silicane (SiH) was studied in r²SCAN, where its density equals 1.39 g/cc, its E_hull (compound itself excluded from the hull) equals 38 meV per atom and its cohesive energy per atom equals 3.47 eV atom⁻¹.
Within r²SCAN, ZrCrSi (Pnma) is found to have a density of 5.77 g/cc, an E_hull (compound itself excluded from the hull) of 21 meV per atom, a cohesive energy per atom of 5.25 eV atom⁻¹ and an electronic DOS g(EF) of 0.58 per eV per atom.
Within PBE, GaAl3O6 (R3) is found to have a density of 4.52 g/cc, an E_hull (compound itself excluded from the hull) of 13 meV per atom and a cohesive energy per atom of 5.84 eV atom⁻¹.
Within PBE, Al4Re3Mo (P4mm, no. 99) is found to have a density of 10.83 g/cc, an E_hull (compound itself excluded from the hull) of -9 meV per atom, a cohesive energy per atom of 5.75 eV atom⁻¹ and an electronic DOS g(EF) of 0.35 per eV per atom.
CuPtLa (P63/mmc, no. 194) was studied in r²SCAN, where its density equals 10.22 g/cc, its cohesive energy per atom equals 5.31 eV atom⁻¹ and its electronic DOS g(EF) equals 0.594 per eV per atom.
WBr2Cl (Fddd, no. 70) was studied in r2SCAN+U, where its density equals 5.34 g/cc and its E_hull (compound itself excluded from the hull) equals -9 meV per atom.
Sn2YCsS6 (P63/mcm, no. 193) was studied in PBE, where its density equals 3.30 g/cc, its E_hull (compound itself excluded from the hull) equals -7 meV per atom and its cohesive energy per atom equals 3.96 eV atom⁻¹.
CoMoB (Pnma, no. 62) was studied in PBE, where its density equals 8.96 g/cc, its E_hull (compound itself excluded from the hull) equals -31 meV per atom, its cohesive energy per atom equals 6.31 eV atom⁻¹ and its electronic DOS g(EF) equals 0.31 per eV per atom.